compound; symmetry; theory; result
orthorhombic BeCu2GeS4; Fmm2; r²SCAN+D3(BJ); computed band gap 0.8 eV
W3Pt2Ni; P4/mmm; DFT-LDA; "density of states within about 0.2 eV of the Fermi level 0.666 states/eV per atom; shear modulus (Hill average) 163.4 GPa; Young's modulus (Hill average) 422.5 GPa; elastic constant C11 677.3 GPa; elastic constant C12 127.2 GPa; elastic constant C13 230.8 GPa"
cubic Mo2CrMn; Fm-3m; DFT (PBEsol); "density of states within about 0.2 eV of the Fermi level 1.007 states/eV per atom; mean Fermi velocity 3.222 10⁵ m/s; Young's modulus (Hill average) 283.9 GPa; elastic constant C11 449.8 GPa; elastic constant C12 199.7 GPa; elastic constant C44 95.64 GPa"
AsSI; P-1; rVV10; electron effective mass 0.49 electron masses